At the r2SCAN+rVV10 level, a gain peak (mostly the symmetric C-H stretch of CH3 bonded to N; the lower in wavenumber of 2 such) in the infrared difference spectrum (after less before, reacting groups only, field normal to the surface, 20 cm-1 line width) of the step Hf(NMe2)4 → Hf(NMe2)3* + NMe2* on Ru(0001), with a quarter layer of O in hcp hollows (2×2) (1.0 nm² cell) (remark: not checked against measurements; the product may have lower forms) shows an IR intensity increase ΔI per cell, as one line of the same peak height of 68 km/mol.
At the r2SCAN+rVV10 level, the etch step *SnF2 + HCl(g) → *SnF2-Cl + H (on 1 O) (HCl splitting its H-Cl bond) on rutile-type SnO2(110) bearing 4.7 terminal F/nm² and 4.7 bridging F/nm² after fluorination (before the step the site Sn has bonds of 2.02, 2.02, 2.03 and 2.03 (to O) and 2.08 and 2.08 Å (to F), 1.29 nm² slab cell) (remark: sensitive to the slab's thickness; charges from the smooth valence density) shows a net Bader charge on the O atom involved in the reaction at the transition state of -1.27 e, a net Bader charge on the Sn atom involved in the reaction at the transition state of 2.55 e, a net Bader charge on the Cl atom involved in the reaction at the transition state of -0.44 e and a net Bader charge on the H atom involved in the reaction at the transition state of 0.57 e.
According to r2SCAN+rVV10, Si(111)-(2×2) adatom/rest-atom model + 0.7 HF/nm² (adsorbed on the bare surface) (in-plane supercell area: 1.53 nm2) (remark: a rebuilt layer, which a real surface needn't reach; from a provisional projection) has a pre-modification mean ICOHP of the Si-Si back bonds that survive, at surface Si that becomes bonded to 1 added F of -5.01 eV and a back-bond strength as mean ICOHP after modification, intact Si–Si bonds of surface Si bonded to 1 added F of -5.53 eV.
At the r2SCAN on HSE06 geometries level, Cu on Zn's site next to S on O's site in wurtzite ZnO (space group P63mc) (charge +2, spin 1/2, about C1 symmetry, nucleus: O with 1 Cu at 1.82 Å and 3 Zn at 1.97 to 2.03 Å, 1.82 Å from the atom with the most spin, mean of 2 alike) (remark: in a test radical the isotropic part was over 25% off the all-electron value) shows an isotropic ¹⁷O hyperfine constant A_iso of -19.5 MHz and an anisotropic ¹⁷O hyperfine coupling constant b (A∥ = a + 2b) of -16.0 MHz.